Simulation summary

Sr2ZrVO6 [P-1]; r2SCAN+U; avg. Bader vol. (Sr): 15.9 Å³; avg. Bader vol. (Zr): 9.7 Å³; avg. Bader vol. (V): 6.7 Å³; avg. Bader vol. (O): 13.1 Å³
platinum copper boride (Pt₂CuB) [Cmcm]; DFT (r2SCAN); average interband ε₂ between 800 and 2500 nm: 33
Ni-Au compound Ni₅Au [Cmmm]; DFT (r2SCAN); magnetic moment: 0.62 μ_B/atom
Zr-Pd-Sn compound ZrPd₄Sn [Cmmm]; DFT (r2SCAN); absorptive part of the interband relative permittivity at 3 eV: 17; absorptive part of the interband relative permittivity at 5 eV: 8.4
LaSF [Pnma]; DFT (r2SCAN); EFG V_zz (La): -3.44 ×10²¹ V/m²; La-site field-gradient asymmetry parameter: 0.24; magnitude of the La quadrupole coupling constant: 17.1 MHz; highest NQR transition frequency for La: 3.65 MHz; EFG V_zz (S): -1.02 ×10²¹ V/m²; S-site field-gradient asymmetry parameter: 0.92
Ag5Zn2In2 [P-1]; DFT (r2SCAN); Drude plasma frequency: 6.80 eV; Fermi velocity v_F (rms): 11.4 ×10⁵ m/s; resistivity–mean free path product (ρλ): 12.8 ×10⁻¹⁶ Ω m²; minimum unscreened plasma frequency: 6.40 eV; maximum Drude plasma frequency: 7.31 eV; product of resistivity and electron mean free path along the most favourable axis: 11.0 ×10⁻¹⁶ Ω m²
PtGeSe [Pca2₁]; DFT (r2SCAN); avg. Bader vol. (Pt): 20.3 Å³; avg. Bader vol. (Ge): 14.7 Å³; avg. Bader vol. (Se): 20.7 Å³
Na₂FeGeF₆ [P1]; r2SCAN+U; electron effective mass m* along a direction tilted 21° from the reciprocal axis a*: 1.0 m₀; electron effective mass m* along a direction tilted 14° from the reciprocal axis b*: 1.2 m₀; electron effective mass in a direction tilted 15 degrees from the c axis: 1.5 m₀
NiFe(BO3)2 [R-3]; r2SCAN+U; magnitude of the O quadrupole coupling constant: 4.88 MHz; highest NQR transition frequency for O: 1.46 MHz
tungsten molybdenum carbide (WMoC) [P2₁/c]; DFT (r2SCAN); L* (CIELAB colour): 78; a* coordinate in CIELAB color space: 1; b* value: -2; CIELAB chroma C*: 2
Cs2Cu3SnF12 [R-3m]; hybrid DFT (HSE06); theoretical E_g: 4.67 eV
Cu2TeS [R3m]; DFT (r2SCAN); nearest-neighbour bond length d(Cu–S): 2.19 Å; nearest-neighbour bond length d(Cu–Te): 2.53 Å